crystal, symmetry, method, result
Sr2VO4Cl, Pbcm, r2SCAN shifted to the HSE06 gap, refractive index at long wavelengths 1.83; electronic permittivity 3.34; refractive index at 589 nm 1.86; birefringence at long wavelengths 0.037; birefringence at 589 nm 0.040; Abbe number 35
FrCaBiCl6, P312, r2SCAN+rVV10 shifted to the HSE06 gap, onset of direct absorption at 1 per μm 5.14 eV; calculated onset above band gap 0.04 eV; onset of direct absorption at 10 per μm 5.21 eV; direct absorption at 589 nm 0.00 per μm; efficiency of an ideal solar cell 0.5 μm thick by direct absorption 0.0 %